First-principles data

| compound | space group | method | remark | mixing enthalpy with respect to F-43m SiGe and F-43m SiC [meV/atom] |
|---|---|---|---|---|
| Si2GeC | P-4m2, tetragonal | LDA | doubtful: the cell and its end members may not have kept one structure | 413.9 |